DFT results

Q: What does PBEsol give for Au6 Nb1 Ta1 Zn4 (space group P4/mmm, no. 123) (2 + 2 superlattice)?
A: The computed band gap is 0.00 eV.

Q: What does evGW0@r2SCAN give for ordered SnSe₀.₅S₀.₅ (space group Pm, no. 6) (3 + 3 superlattice)?
A: The computed band gap is 0.64 eV.